Relaxed structures from a DFT study of the aqueous cleavage of the Al-N bond of Al(OH)F(H2O)-NHAl(OH)2(H2O) (a cluster model of AlN) by OH⁻; 3 further explicit waters, hydrolysis

They can include metastable forms and fragments. Learned potentials proposed many of the starting structures.

The reactants' complex (2 Al, 1 F, 15 H, 1 N and 9 O atoms, charge -1, singlet), relaxed in B3LYP-D4 in a continuum of water:
28
pbc="F F F"
O -0.102 -0.226 -2.033
Al -0.817 1.011 -1.002
O -0.454 2.66 -1.502
O -2.523 0.571 -0.945
N -0.1 0.957 0.778
Al 1.584 0.146 1.142
O 2.73 0.398 -0.16
O 1.188 -1.529 1.51
F 2.251 0.949 2.5
O -1.357 -1.666 2.668
O 2.285 2.98 -1.123
O -2.635 -1.956 0.172
O -0.071 -2.612 -0.719
H 0.781 -0.047 -2.382
H -0.707 2.924 -2.397
H -3.118 1.162 -0.465
H -0.432 -1.661 2.334
H -0.061 1.927 1.113
H 2.655 -0.174 -0.936
H 1.882 -2.105 1.859
H -0.791 0.5 1.386
H -1.894 -1.746 1.847
H 2.501 2.076 -0.796
H 1.314 2.938 -1.283
H -2.68 -1.047 -0.214
H -1.78 -2.304 -0.175
H -0.054 -1.791 -1.273
H 0.406 -2.333 0.097

The products' complex (2 Al, 1 F, 15 H, 1 N and 9 O atoms, charge -1, singlet), relaxed in B3LYP-D4 in a continuum of water:
28
pbc="F F F"
O -1.91 -0.27 -2.386
Al -1.437 -1.49 -1.24
O -1.659 -1.101 0.47
O -2.141 -3.049 -1.596
N 0.505 -1.622 -1.299
Al 0.222 2.102 -0.485
O -0.711 2.228 -1.976
O 1.587 0.978 -0.636
F 0.808 3.649 -0.021
O -0.816 1.54 0.812
O 0.403 -2.1 2.041
O 0.436 1.633 3.178
O 2.266 -0.008 1.831
H -1.513 0.624 -2.281
H -2.539 -1.206 0.855
H -2.302 -3.279 -2.521
H -1.15 0.618 0.734
H 0.869 -2.295 -0.616
H -0.235 2.479 -2.78
H 2.313 1.211 -1.231
H 0.851 -1.917 -2.218
H 0.954 -0.707 -1.085
H 1.086 -1.397 1.965
H -0.359 -1.755 1.521
H 0.699 2.553 3.329
H -0.07 1.645 2.315
H 1.749 0.603 2.403
H 2.092 0.332 0.918

The products' complex (2 Al, 1 F, 15 H, 1 N and 9 O atoms, charge -1, singlet), relaxed in B3LYP-D4 in a continuum of water:
28
pbc="F F F"
O -0.37 -0.575 -1.406
Al -1.004 -1.381 0.066
O 0.092 -1.642 1.463
O -2.695 -1.948 0.077
N -0.433 -3.245 -0.61
Al 1.408 2.324 0.058
O -2.252 2.335 -0.973
O 0.395 2.014 -1.342
F 1.714 4.016 0.06
O 0.508 1.868 1.513
O 2.689 -1.287 0.615
O 2.928 1.432 0.092
O -1.531 0.387 0.807
H 0.053 -1.127 -2.075
H 0.028 -1.014 2.194
H -3.343 -1.309 0.401
H 1.003 1.599 2.299
H 0.578 -3.325 -0.746
H -1.267 2.37 -1.138
H 0.169 1.052 -1.44
H -0.69 -3.976 0.059
H -0.869 -3.504 -1.499
H -2.464 3.159 -0.508
H 1.756 -1.411 0.919
H 2.766 -0.324 0.42
H 3.554 1.579 -0.63
H -1.973 1.009 0.175
H -0.749 0.924 1.15
